First-principles data

At the r²SCAN+rVV10 level, Ca4BiTe2I [I4/mmm, No. 139] shows an energy of formation of -1.6 eV per atom. At the HSE06 level, CaAu6Sn [P-1] shows a theoretical band gap of 0.0 eV. At the r2SCAN level, La3Ag2In9 [Immm, No. 71] shows an interband ε2 (0.5 eV) of 64, an interband ε2 (0.75 eV) of 42, an interband ε2 (1 eV) of 35, an interband ε2 (1.25 eV) of 32, an interband ε2 (1.5 eV) of 33 and an interband ε2 (2 eV) of 23. According to r2SCAN, Y2CuGe3 [Pmm2, No. 25] has a theoretical band gap of 0.0 eV. According to r2SCAN, Ca2ScF7 [P21/c] has an elastic constant (C11) of 114 GPa, an elastic constant (C12) of 57.1 GPa, an elastic constant (C13) of 52.3 GPa, an elastic constant (C22) of 144 GPa, an elastic constant (C23) of 75.5 GPa and an elastic constant (C33) of 147 GPa. According to r2SCAN, ScNiRu [Imma, No. 74] has a permittivity at 633 nm (ε1) of -7.1 and a permittivity at 633 nm (ε2) of 31. At the r²SCAN+U level, Ni2CoTeO6 [R3] shows a nearest neighbours (Te–O) of 1.92 Å, a nearest neighbours (Co–O) of 2.03 Å and a nearest neighbours (Ni–O) of 2.03 Å. According to r2SCAN, SnP2N4 [Cmm2, No. 35] has a volume of 14 Å³ per atom.